H2O adsorbate on Al-terminated γ-TiAl (110) by RPBE//rev-vdW-DF2 (remark: the same calculation in rev-vdW-DF2 missed its lab check) => adsorption energy (negative values indicate binding) -0.27 eV
HfO2 in the antipolar Pbca phase with V substituting on 12.5% of cation sites and cation vacancies on 3.12% of cation sites compensating the charge, zero pressure, one Hf27V4O64 SQS by LDA (remark: not checked against measurements) => energy relative to the polar o-phase (Pca2_1) 18.5 meV per formula unit
Si(100)-(2×1), with one H on each dimer atom, ordered monolayer of the alkene C6H12 (Si-H* + R-CH=CH2 → Si-CH2CH2R*, R = butyl), 3.38 molecules per nm², 2 per cell by BEEF-vdW on rev-vdW-DF2 geometries (remark: not checked against measurements) => monolayer formation energy per molecule from the uncoated substrate and the vapor (negative values favorable) -1.37 eV
the gas-phase dissociation Ta(NtBu)Br3 → TaBr3 + NtBu by r²SCAN-D4//ωB97X-D3(BJ) (remark: not checked against measurements; a ground state's spin is unsure) => bond cleavage energy at 0 K 6.27 eV
gas-phase DEA pathway of TaCl4(OAc) with TaCl4⁻ as the ionic fragment and OAc as the neutral fragment by PBE0-D3(BJ)//ωB97X-D3(BJ) (remark: not checked against measurements; a ground state's spin is unsure) => minimum energy thermochemically required for the reaction at 0 K 2.34 eV
gas-phase reaction ZnCl(NEt2) → ZnCl + NEt2 by ωB97M(2)//PBE0-D3(BJ) (remark: not checked against measurements) => DH_298 (bond dissociation enthalpy) 299.2 kJ/mol
self-trapped-hole peroxide state (q = +2) in amorphous In2O3, on atoms within a few Å of an O site at the VBM, initial O–In bond lengths 2.05, 2.07 and 2.08 Å by DD-PBE0 (remark: a learned potential made the glass; not checked against measurements, and a related check on crystals missed; one site in one model; includes a lasting rearrangement of the glass) => (2+/0) level's depth below the conduction band minimum 1.37 eV, (2+/0) level relative to the valence band maximum 1.30 eV
gas-phase dissociation CH2FCH=CH2⁻ (in loosely held pieces) → CHFCHCH2 + H⁻, parent molecule: 3-fluoropropene by ωB97M-V//ωB97X-D3(BJ) (remark: not checked against measurements; the ion is at best metastable) => dissociation energy at 0 K 2.53 eV
Hf(NH3)F/HfN(100) with mixed Hf/N termination by optB88-vdW//rev-vdW-DF2 (remark: the same calculation in rev-vdW-DF2 missed its lab check; the program warned about an electronic state) => formation energy referenced to solid Hf and gas-phase HF, NH3 and H2 -2.11 eV
clean RuAl(110) surface, surface Ru atom (bonded to H, 6 Al and 4 Ru, and to 2 B of the adsorbate; 0.2 Å above the adsorbate-free surface's top heavy atom) beside reacted B2H6 (split into B2H4 (on Ru) and 2 × H (on Ru)), at a coverage of 1.00/nm² by r²SCAN ΔSCF on r²SCAN+rVV10 geometries (remark: its lab check passed, but had no case like this; its calibration, in a metal, may not carry over; other products may be lower) => Ru 3d5/2 core-level binding energy relative to EF (calibrated against one experimental peak) 279.30 eV
the gas-phase protolysis MoO2F2 + CH3OH → MoO2(CH3O)F + HF by ωB97X-D3(BJ) => r(Mo–F) of the reacting bond in the first reactant 1.84 Å, MBO(Mo–F) for the reacting bond in the first reactant 0.82, Hirshfeld partial charge on the Mo atom of the first reactant 1.10 e, length of the hydrogen–oxygen bond that reacts in the second reactant 0.96 Å, H–O Mayer bond order in the second reactant (reacting bond) 0.98
unsupported (110) nanosheet comprising 8 cationic layers of orthorhombic Pca21-Hf0.5Zr0.5O2, [001] polar axis, Hf and Zr on alternating atomic planes, HF adsorbed on both surfaces at 3 per 37 Å² each by r²SCAN+rVV10 (remark: not checked against measurements) => cation layer 1–2 spacing (surface layer = 1, avg. of both sides) 1.625 Å, cation layer 2–3 spacing (surface layer = 1, avg. of both sides) 2.024 Å, cation layer 3–4 spacing (surface layer = 1, avg. of both sides) 1.612 Å, cation layer 4–5 spacing (surface layer = 1, avg. of both sides) 2.034 Å
electron-induced cleavage of a free Ru(NH2)2 molecule into neutral Ru(NH2), the NH2⁺ fragment ion and 2 outgoing electrons by r²SCAN-D4//ωB97X-D3(BJ) (remark: not checked against measurements; a ground state's spin is unsure) => minimum energy thermochemically required for the reaction at 0 K 14.29 eV
crystalline silicon (Fd-3m) with 7.7×10²⁰ cm⁻³ of carbon impurities occupying 1.56% of the lattice sites, non-SOC calculation, ordered array of neutral impurities, host at its undoped r2SCAN lattice constants by LAK on r²SCAN geometries (remark: not checked against measurements) => electron–dopant scattering potential (rms matrix element × cell volume) for states 0.58 Å⁻¹ apart and 0.04 eV from the band edge 24 eV Å³
amorphous indium gallium zinc oxide with an atomic ratio of In:Ga:Zn = 2:2:1, Ga atom (bonded to 4 O; 3.91 Å from the defect) at interstitial H (charge -1; as H on metal; nearest metals In at 1.9 Å, In at 2.0 Å, Ga at 2.8 Å, Ga at 3.0 Å and In at 3.3 Å) by HSE06 on r²SCAN geometries (remark: such values missed their lab check; a learned potential made the glass; usually not the lowest form at this charge) => quadrupole interaction constant C_Q of the ⁷¹Ga nucleus 31.6 MHz
gaseous Ti(OtBu)⁺, triplet, rearranged, cation of: (tert-butoxo)titanium by ωB97X-D3(BJ) => Hirshfeld partial charge on titanium 0.85 e, unpaired spin population on titanium from Hirshfeld analysis 1.91